DFT results

TaOs2In in Fm-3m by MACE-MPA-0 (machine-learned potential) → isotropic shear modulus μ (Hill approximation) 94.52 GPa, E_Hill 253.7 GPa, C11 337.8 GPa, C12 232.6 GPa, C44 139.9 GPa, Poisson's ratio (Voigt–Reuss–Hill average) 0.342
CrTaC in P3m1 by MACE-MPA-0 (machine-learned potential) → isotropic shear modulus μ (Hill approximation) 97.26 GPa, E_Hill 254.6 GPa, C11 404.6 GPa, C12 145.7 GPa, C13 146.9 GPa, C33 319.2 GPa
Al4AgRhY2 in Amm2 by PET-OMAD-S (machine-learned potential) → isotropic shear modulus μ (Hill approximation) 44.71 GPa, E_Hill 114.8 GPa, Poisson's ratio (Voigt–Reuss–Hill average) 0.284, polycrystalline longitudinal sound velocity 5.184 km/s, aggregate shear-wave velocity V_S 2.848 km/s, elastic Debye temperature θ_D 356.1 K
Zn2Pt2Rh2MoNb in C222 by SevenNet-l3i5 (machine-learned potential) → isotropic shear modulus μ (Hill approximation) 49.93 GPa, E_Hill 137.7 GPa, Poisson's ratio (Voigt–Reuss–Hill average) 0.379, polycrystalline longitudinal sound velocity 4.527 km/s, aggregate shear-wave velocity V_S 1.997 km/s, elastic Debye temperature θ_D 271.0 K
CoFeSrSi2 in I-4m2 by PET-OMat-S (machine-learned potential) → isotropic shear modulus μ (Hill approximation) 61.71 GPa, E_Hill 144.3 GPa, C11 199.7 GPa, C12 45.51 GPa, C13 38.99 GPa, C33 77.19 GPa
ZrSnNa2Se2S2 in P2/m by SevenNet-l3i5 (machine-learned potential) → isotropic shear modulus μ (Hill approximation) 18.07 GPa, E_Hill 46.24 GPa, Γ-point frequency of the computational cell's topmost phonon branch 246.8 cm⁻¹, formation energy referenced to the P2/m phases of Na2SnZrSe4 and Na2SnZrS4 5.398 meV/atom, Poisson's ratio (Voigt–Reuss–Hill average) 0.280, polycrystalline longitudinal sound velocity 3.824 km/s
NbCoSn in F-43m by GGA-PBEsol → isotropic shear modulus μ (Hill approximation) 84.12 GPa, E_Hill 217.2 GPa, C11 318.4 GPa, C12 100.3 GPa, C44 70.64 GPa
W2VCN2 in C2 by PET-OMAD-S (machine-learned potential) → isotropic shear modulus μ (Hill approximation) 219.6 GPa, E_Hill 546.8 GPa, Poisson's ratio (Voigt–Reuss–Hill average) 0.245, polycrystalline longitudinal sound velocity 7.018 km/s, aggregate shear-wave velocity V_S 4.080 km/s, elastic Debye temperature θ_D 633.6 K
RhMo2NbTa2 in I4/mmm by PET-MAD-S 1.6 (machine-learned potential) → isotropic shear modulus μ (Hill approximation) 79.82 GPa, E_Hill 210.4 GPa, Γ-point frequency of the computational cell's topmost phonon branch 246.6 cm⁻¹, formation energy referenced to the P4/mmm phases of Ta3Mo2Rh and Nb3Mo2Rh -8.537 meV/atom, Poisson's ratio (Voigt–Reuss–Hill average) 0.318, polycrystalline longitudinal sound velocity 4.875 km/s
ScYO4 in Cm by MACE-MPA-0 (machine-learned potential) → isotropic shear modulus μ (Hill approximation) 59.46 GPa, E_Hill 159.1 GPa, Poisson's ratio (Voigt–Reuss–Hill average) 0.338, polycrystalline longitudinal sound velocity 7.337 km/s, aggregate shear-wave velocity V_S 3.627 km/s, elastic Debye temperature θ_D 527.8 K
Ca3SiO5 in P-43m by rigid-ion Morse (force field) → isotropic shear modulus μ (Hill approximation) 34.82 GPa, E_Hill 93.64 GPa, C11 126.3 GPa, C12 87.61 GPa, C44 51.59 GPa, Poisson's ratio (Voigt–Reuss–Hill average) 0.345 [observed: Ca3SiO5 (phase not stated): Young's modulus 135 GPa]
NbAlSr2O6 in Fm-3m by GGA-PBEsol → isotropic shear modulus μ (Hill approximation) 112.6 GPa, E_Hill 279.6 GPa, C11 318.4 GPa, C12 111.5 GPa, C44 119.2 GPa, Poisson's ratio (Voigt–Reuss–Hill average) 0.242
AuIrS2 in R-3m by PET-OMat-S (machine-learned potential) → isotropic shear modulus μ (Hill approximation) 35.34 GPa, E_Hill 96.05 GPa, C11 155.3 GPa, C12 63.14 GPa, C13 88.41 GPa, C33 286.1 GPa
V2NbN in C2/m by PET-OMat-S (machine-learned potential) → isotropic shear modulus μ (Hill approximation) 94.24 GPa, E_Hill 246.0 GPa, Poisson's ratio (Voigt–Reuss–Hill average) 0.305, polycrystalline longitudinal sound velocity 6.995 km/s, aggregate shear-wave velocity V_S 3.703 km/s, elastic Debye temperature θ_D 529.4 K
VPbO2H in P4/mmm by SOGGA (remark: not the ground state; doubtful) → isotropic shear modulus μ (Hill approximation) 64.39 GPa, E_Hill 165.2 GPa, C11 267.3 GPa, C12 105.2 GPa, C13 76.50 GPa, C33 148.9 GPa
V2ZrC in Cmcm by PET-OMat-S (machine-learned potential) → isotropic shear modulus μ (Hill approximation) 107.4 GPa, E_Hill 271.5 GPa, Poisson's ratio (Voigt–Reuss–Hill average) 0.264, polycrystalline longitudinal sound velocity 7.134 km/s, aggregate shear-wave velocity V_S 4.040 km/s, elastic Debye temperature θ_D 569.7 K
GaIn6AlN8 in P3m1 by PET-OMAD-S (machine-learned potential) → isotropic shear modulus μ (Hill approximation) 55.22 GPa, E_Hill 146.5 GPa, C11 213.6 GPa, C12 104.8 GPa, C13 92.46 GPa, C33 259.4 GPa
MoZrN2 in P-6 by PET-OMAD-S (machine-learned potential) → isotropic shear modulus μ (Hill approximation) 132.4 GPa, E_Hill 340.7 GPa, C11 413.3 GPa, C12 211.8 GPa, C13 153.6 GPa, C33 534.6 GPa
AuRb4Br3 in Cmmm by MACE-MPA-0 (machine-learned potential) → isotropic shear modulus μ (Hill approximation) 6.63 GPa, E_Hill 16.94 GPa, Poisson's ratio (Voigt–Reuss–Hill average) 0.277, polycrystalline longitudinal sound velocity 2.373 km/s, aggregate shear-wave velocity V_S 1.317 km/s, elastic Debye temperature θ_D 125.4 K
Cu2Pd2Pt2FeCr in C222 by PET-OMat-S (machine-learned potential) (remark: not the ground state) → isotropic shear modulus μ (Hill approximation) 70.69 GPa, E_Hill 186.4 GPa, Γ-point frequency of the computational cell's topmost phonon branch 241.1 cm⁻¹, formation energy referenced to the I-4m2 phases of FePtPdCu and CrPtPdCu 5.968 meV/atom, Poisson's ratio (Voigt–Reuss–Hill average) 0.319, polycrystalline longitudinal sound velocity 4.620 km/s
AlIrRuHf in F-43m by PET-OMAD-S (machine-learned potential) → isotropic shear modulus μ (Hill approximation) 114.2 GPa, E_Hill 291.5 GPa, C11 372.6 GPa, C12 140.0 GPa, C44 112.8 GPa, Poisson's ratio (Voigt–Reuss–Hill average) 0.277
Ni2NbSi2 in P4/mbm by PET-OMat-S (machine-learned potential) → isotropic shear modulus μ (Hill approximation) 73.50 GPa, E_Hill 194.7 GPa, C11 348.6 GPa, C12 121.7 GPa, C13 104.4 GPa, C33 309.2 GPa
AsP5 in Cm by MACE-MPA-0+D3(BJ) (machine-learned potential) → isotropic shear modulus μ (Hill approximation) 18.75 GPa, E_Hill 47.39 GPa, Poisson's ratio (Voigt–Reuss–Hill average) 0.264
Ga4Co3V in P4/mmm by MACE-MPA-0 (machine-learned potential) → isotropic shear modulus μ (Hill approximation) 71.09 GPa, E_Hill 185.6 GPa, C11 228.4 GPa, C12 116.2 GPa, C13 133.2 GPa, C33 208.9 GPa
Cu2MgSrAs2 in P-3m1 by GGA-PBEsol → isotropic shear modulus μ (Hill approximation) 36.49 GPa, E_Hill 93.45 GPa, C11 169.7 GPa, C12 56.21 GPa, C13 39.20 GPa, C33 79.71 GPa
Mg4CdZnO6 in C2/m by SevenNet-0+D3(BJ) (machine-learned potential) → isotropic shear modulus μ (Hill approximation) 72.66 GPa, E_Hill 187.8 GPa, Poisson's ratio (Voigt–Reuss–Hill average) 0.292, polycrystalline longitudinal sound velocity 6.991 km/s, aggregate shear-wave velocity V_S 3.788 km/s, elastic Debye temperature θ_D 581.4 K
BiCdLi in F-43m by DFT-LDA → isotropic shear modulus μ (Hill approximation) 18.61 GPa, E_Hill 48.55 GPa, C11 58.98 GPa, C12 32.55 GPa, C44 23.41 GPa, Poisson's ratio (Voigt–Reuss–Hill average) 0.304
LiSeSbS in Pm by HSE → isotropic shear modulus μ (Hill approximation) 17.44 GPa, E_Hill 42.31 GPa, Poisson's ratio (Voigt–Reuss–Hill average) 0.213, polycrystalline longitudinal sound velocity 3.365 km/s, aggregate shear-wave velocity V_S 2.032 km/s, elastic Debye temperature θ_D 233.3 K
Mn3Cd2SSe4 in R3m by MACE-MPA-0 (machine-learned potential) (remark: not the ground state) → isotropic shear modulus μ (Hill approximation) 13.56 GPa, E_Hill 36.86 GPa, C11 65.88 GPa, C12 35.53 GPa, C13 30.39 GPa, C33 69.08 GPa
Cd3SSeTe in Imm2 by Stillinger-Weber (force field) → isotropic shear modulus μ (Hill approximation) 27.72 GPa, E_Hill 70.27 GPa, Poisson's ratio (Voigt–Reuss–Hill average) 0.267, polycrystalline longitudinal sound velocity 3.961 km/s, aggregate shear-wave velocity V_S 2.232 km/s, elastic Debye temperature θ_D 241.6 K
InAl3P3Sb in Pmm2 by PET-OMat-S (machine-learned potential) → isotropic shear modulus μ (Hill approximation) 36.68 GPa, E_Hill 92.83 GPa, Γ-point frequency of the computational cell's topmost phonon branch 426.5 cm⁻¹, formation energy referenced to the Pmm2 phases of In4P3Sb and Al4P3Sb 6.431 meV/atom, Poisson's ratio (Voigt–Reuss–Hill average) 0.265, empirical-model Hv 5.539 GPa
GaAlB2N4 in Amm2 by PET-OMat-S (machine-learned potential) → isotropic shear modulus μ (Hill approximation) 170.4 GPa, E_Hill 415.9 GPa, Poisson's ratio (Voigt–Reuss–Hill average) 0.220, empirical-model Hv 25.74 GPa, polycrystalline longitudinal sound velocity 10.49 km/s, aggregate shear-wave velocity V_S 6.285 km/s